At the MACE-MPA-0 (machine-learned potential) level, GeSc2Te4 in I-4m2, tetragonal (+0.8% biaxial strain in the (001) plane) shows an E_strained − E_unstrained of 1.278 meV/atom and a mean in-plane stress (negative in compression) of 0.844 GPa.
According to rigid-ion Morse (force field), Ba2O6TiZr in P4/mmm, tetragonal (+1% uniaxial strain along [001]) has an E_strained − E_unstrained of 1.037 meV/atom and a uniaxial stress (+ tensile, − compressive) of 2.367 GPa.
At the MACE-MPA-0+D3(BJ) (machine-learned potential) level, N3Sc2Y in C2/m, monoclinic (+1.5% biaxial strain in the (001) plane) shows an E_strained − E_unstrained of 7.443 meV/atom and a mean in-plane stress (negative in compression) of 6.337 GPa.
According to PET-OMat-S (machine-learned potential), HfN4Nb3 in Imm2, orthorhombic (+3% biaxial strain in the (100) plane, other dimensions held) has an E_strained − E_unstrained of 41.26 meV/atom and a mean in-plane stress (negative in compression) of 18.31 GPa.
According to PET-MAD-S 1.6 (machine-learned potential), Br2Cs2F4Zr in P4/mmm, tetragonal (+2% uniaxial strain along [001]) has an E_strained − E_unstrained of 0.572 meV/atom and a uniaxial stress (+ tensile, − compressive) of 0.363 GPa.
At the GGA-PBEsol level, AsNb2O10Ta in Pm, monoclinic (-2% uniaxial strain along [010]) shows an E_strained − E_unstrained of 3.774 meV/atom and a uniaxial stress (+ tensile, − compressive) of -4.340 GPa.
According to GGA-PBE, β-trisilicon tetranitride in P63/m, hexagonal (+1.6% uniaxial strain along [0001]) has an E_strained − E_unstrained of 3.997 meV/atom and a uniaxial stress (+ tensile, − compressive) of 7.482 GPa.
At the DFT-LDA level, β-tin monotelluride (+2% biaxial strain in the (001) plane, other dimensions held) shows an E_strained − E_unstrained of 10.37 meV/atom and a mean in-plane stress (negative in compression) of 2.604 GPa.
According to PET-OMAD-S (machine-learned potential), ordered CaSe0.5Te0.5 in R-3m, rhombohedral (-3% biaxial strain in the (10-10) plane, other dimensions held) has an E_strained − E_unstrained of 17.81 meV/atom and a mean in-plane stress (negative in compression) of -3.655 GPa.
At the rigid-ion Morse (force field) level, ordered Ge0.25Si0.75O2 in C2/m, monoclinic (-3% biaxial strain in the (100) plane) shows an E_strained − E_unstrained of 30.52 meV/atom and a mean in-plane stress (negative in compression) of -19.37 GPa.
According to GGA-PBE, GaIn2N4Sc in Cmmm, orthorhombic (+2.25% uniaxial strain along [001]) has an E_strained − E_unstrained of 3.121 meV/atom and a uniaxial stress (+ tensile, − compressive) of 3.810 GPa.
According to GGA-PBE, Sr3MgPtO6 in R-3c (-2.4% uniaxial strain along [1-100]) has an E_strained − E_unstrained of 4.079 meV/atom and a uniaxial stress (+ tensile, − compressive) of -3.787 GPa.
According to DFT-LDA, Ge2Sc2Te5 in P-3m1, trigonal (-2% biaxial strain in the (0001) plane) has an E_strained − E_unstrained of 6.778 meV/atom and a mean in-plane stress (negative in compression) of -2.061 GPa.
At the GGA-PBEsol level, a 2D form of S3Sb4SeTe2 (+1% uniaxial strain along a shortest lattice vector) shows an E_strained − E_unstrained of 0.570 meV/atom and a uniaxial stress as force per unit width (positive for tension) of 0.653 N/m.
At the GGA-PBEsol level, stannite copper cadmium tin selenide (+0.5% biaxial strain in the (001) plane) shows an E_strained − E_unstrained of 0.105 meV/atom.
According to CHGNet 0.3.0 (machine-learned potential), LiMg7 in P-6m2, hexagonal (-0.5% biaxial strain in the (0001) plane) has an E_strained − E_unstrained of 0.181 meV/atom and a mean in-plane stress (negative in compression) of -0.259 GPa.
According to PET-OMat-S (machine-learned potential), AsBeLi in P4/nmm, tetragonal (-2% uniaxial strain along [100]) has an E_strained − E_unstrained of 2.844 meV/atom and a uniaxial stress (+ tensile, − compressive) of -3.135 GPa.
At the PET-OMAD-S (machine-learned potential) level, N8Si5Zr in I-4, tetragonal (+0.8% uniaxial strain along [100]) shows an E_strained − E_unstrained of -0.100 meV/atom and a uniaxial stress (+ tensile, − compressive) of -0.041 GPa.
At the r2SCAN meta-GGA level, MnP-type PdSn (-1% biaxial strain in the (100) plane) (remark: doubtful) shows an E_strained − E_unstrained of 1.280 meV/atom.
According to SevenNet-0 (machine-learned potential), a 2D form of BiGeInTe4 (+2.4% uniaxial strain along a shortest lattice vector) has an E_strained − E_unstrained of 0.841 meV/atom and a uniaxial stress as force per unit width (positive for tension) of 0.776 N/m.
According to MACE-MPA-0 (machine-learned potential), CuN2RbSc in P-4m2, tetragonal (+1.8% shear strain between [100] and [001]) has an E_strained − E_unstrained of 0.120 meV/atom and a shear stress of 0.110 GPa.
According to PET-OMat-S (machine-learned potential), Ba4HfZrTi2O12 in I4/mmm (-0.5% biaxial strain in the (001) plane) has an E_strained − E_unstrained of 0.705 meV/atom and a mean in-plane stress (negative in compression) of -1.637 GPa.
According to GGA-PBEsol, Al3AsP2 in P3m1, trigonal (-0.8% biaxial strain in the (0001) plane) has an E_strained − E_unstrained of 1.580 meV/atom and a mean in-plane stress (negative in compression) of -1.449 GPa.
According to SevenNet-0+D3(BJ) (machine-learned potential), Al2PAs in R3m (+1.5% biaxial strain in the (11-20) plane) has an E_strained − E_unstrained of 4.493 meV/atom and a mean in-plane stress (negative in compression) of 2.249 GPa.